- RuCu3Al8 (#221), silicon at the aluminum position (Si(Al)), 1/32 substitution: r2SCAN lattice parameter along the a axis 5.766 Å, average of the 4 shortest interatomic distances from the doping site 2.425 Å, relative change in mean atomic volume -0.451 %
- Co4Ga3Al (P4/mmm), (110) surface, 8.0 Å film: PBEsol mean nearest-neighbour (NN) spacing 2.413 Å, film thickness measured between the outermost atomic centers 6.405 Å, shortest interatomic distance 2.364 Å
- BaRh2GeP (#107): r2SCAN lattice parameter along the a axis 4.014 Å, unit-cell parameter c 12.94 Å, theoretical density 7.117 g cm⁻³, mean nearest-neighbour (NN) spacing 2.563 Å, shortest interatomic distance 2.312 Å
- Pd9Sn2Bi (#123), cadmium at the tin position (Cd(Sn)), x_Cd = 12.5%: r2SCAN lattice parameter along the a axis 4.035 Å, unit-cell parameter c 12.08 Å, average of the 12 shortest interatomic distances from the doping site 2.849 Å, relative change in mean atomic volume -0.184 %
- YMnFeGe2, (100)-oriented film, ~8 Å thick, outermost Mn replaced by Cu: HSE06 magnetization M 0.90 μB/atom
- SnGe9Si2 (#115), neutral antisite germanium on the tin sublattice (Ge(Sn)), 48-atom supercell, elemental reference states: LDA (remark: doubtful: it includes the strain energy of another functional's geometry) E_f -0.07 eV
- AlB2-type MnB2, palladium at the manganese position (Pd(Mn)), 1/8 substitution: r2SCAN+rVV10 (remark: not the ground state) electronic density of states near the Fermi level (within about 0.4 eV) 0.383 states/eV per atom, spin polarization near E_F 55.50 %, net μ_spin per cell 20.95 μB, maximum spin magnetic moment on a single atom 3.145 μB
- YWO4 (#65), neutral oxygen vacancy (V(O)) (4-fold site), 24-atom host supercell: HSEsol+SOC electronic density of states near the Fermi level (within about 0.4 eV) 0.018 states/eV per atom